Simulation summary

At the PBEsol level, beryllium arsenide (BeAs2) [C2/c] (+0.8% biaxial strain in the (001) plane) shows an E_strain of 0.993 meV per atom and a mean biaxial stress (tension positive) of 1.069 GPa.

According to GFN1-xTB (tight binding), Nb7Cu intermetallic [I4/mmm] (+1.8% shear strain between [001] and [100]) has an E_strain of 0.886 meV per atom and a shear stress component of 0.849 GPa.

At the r2SCAN level, BaMgAu intermetallic [P-62m] (+1.5% uniaxial strain along [11-20]) shows an E_strain of -1.630 meV per atom and a uniaxial normal stress (compression negative) of -0.455 GPa.

At the PBEsol level, K2TlPO4 [Imm2] (+1.5% biaxial strain in the (001) plane) shows an E_strain of 1.326 meV per atom and a mean biaxial stress (tension positive) of 1.027 GPa.

At the CHGNet 0.3.0 (machine-learned potential) level, Cu3AsS2Se2 [Fmm2] (+2.4% biaxial strain in the (100) plane) shows an E_strain of 2.180 meV per atom and a mean biaxial stress (tension positive) of 0.758 GPa.

At the MACE-MPA-0 (machine-learned potential) level, ordered Ba0.5Ca0.5TiO3 [Amm2] (+1.5% biaxial strain in the (010) plane) shows an E_strain of 4.494 meV per atom and a mean biaxial stress (tension positive) of 3.642 GPa.

According to PET-MAD-S 1.6 (machine-learned potential), magnesium hafnium nitride (MgHf3N4) [I4/mmm] (+0.75% uniaxial strain along [001]) has an E_strain of 0.954 meV per atom and a uniaxial normal stress (compression negative) of 3.454 GPa.

According to Stillinger-Weber (force field), ordered Cd0.5Hg0.5Se0.5Te0.5 [Pmm2] (+3% biaxial strain in the (010) plane, other dimensions held) has an E_strain of 18.18 meV per atom and a mean biaxial stress (tension positive) of 2.990 GPa.

At the PET-MAD-S 1.6+D3(BJ) (machine-learned potential) level, ordered Ga0.125Al0.875P0.25As0.75 [Pm] (+2% biaxial strain in the (100) plane) shows an E_strain of 7.068 meV per atom and a mean biaxial stress (tension positive) of 2.514 GPa.

According to SevenNet-0 (machine-learned potential), Zn4Hg3Se3Te4 [R3m] (-2% biaxial strain in the (0001) plane) has an E_strain of 4.629 meV per atom and a mean biaxial stress (tension positive) of -1.267 GPa.

At the r2SCAN level, Ta2Co [I4/mcm] (+2% biaxial strain in the (110) plane) shows an E_strain of 10.86 meV per atom and a mean biaxial stress (tension positive) of 5.301 GPa.

At the PET-OMAD-S (machine-learned potential) level, calcium aluminum sulfide (CaAl2S4) [I422] (+0.8% uniaxial strain along [100]) shows an E_strain of 0.156 meV per atom and a uniaxial normal stress (compression negative) of 0.310 GPa.

At the PET-MAD-S 1.6+D3(BJ) (machine-learned potential) level, ordered Mg0.5Zn0.5Se [P-6m2] (+3% uniaxial strain along [0001]) shows an E_strain of 3.654 meV per atom and a uniaxial normal stress (compression negative) of 1.592 GPa.

At the PET-OMAD-S (machine-learned potential) level, hafnium tantalum silicide (Hf3Ta3Si4) [Amm2] (+1% uniaxial strain along [100]) shows an E_strain of 0.850 meV per atom and a uniaxial normal stress (compression negative) of 1.607 GPa.

At the PET-MAD-S 1.6 (machine-learned potential) level, thallium platinum bismuth oxide (TlPtBiO6) [P312] (-0.8% biaxial strain in the (10-10) plane) shows an E_strain of 0.928 meV per atom and a mean biaxial stress (tension positive) of -1.455 GPa.

At the r2SCAN level, Pb4SnS5 [R-3m] (+2.25% shear strain between [11-20] and [1-100]) shows an E_strain of 1.418 meV per atom and a shear stress component of 0.767 GPa.

According to MACE-MPA-0 (machine-learned potential), Zr4AsSe5 [C2/m] (+1.2% biaxial strain in the (001) plane) has an E_strain of 2.647 meV per atom and a mean biaxial stress (tension positive) of 1.441 GPa.

According to optB88-vdW, La2Mo2C3 [C2/m] (-1.5% biaxial strain in the (100) plane) has an E_strain of 4.158 meV per atom and a mean biaxial stress (tension positive) of -2.703 GPa.

At the LDA level, ordered Sn0.25Ge0.75Se0.75Te0.25 [Amm2] (+1% biaxial strain in the (100) plane) shows an E_strain of 1.470 meV per atom and a mean biaxial stress (tension positive) of 1.017 GPa.

According to r2SCAN, B20-type MnGe (+1% biaxial strain in the (111) plane) (remark: doubtful) has an E_strain of 1.597 meV per atom and a mean biaxial stress (tension positive) of 1.705 GPa.

According to PBEsol, Ba2ZnSeO6 [Fm-3m] (+2.4% uniaxial strain along [001]) has an E_strain of 1.285 meV per atom and a uniaxial normal stress (compression negative) of 1.640 GPa.

At the CHGNet 0.3.0 (machine-learned potential) level, YGe2TaO8 [I-4m2] (+4.5% uniaxial strain along [001]) shows an E_strain of 21.00 meV per atom and a uniaxial normal stress (compression negative) of 12.28 GPa.

According to MACE-MPA-0 (machine-learned potential), double perovskite MgLa2GeO6 (-2% biaxial strain in the (0001) plane) has an E_strain of 9.915 meV per atom and a mean biaxial stress (tension positive) of -6.809 GPa.

At the GFN1-xTB (tight binding) level, BN [P-6m2] (+2% uniaxial strain along [1-100]) shows an E_strain of 8.658 meV per atom and a uniaxial normal stress (compression negative) of 14.86 GPa.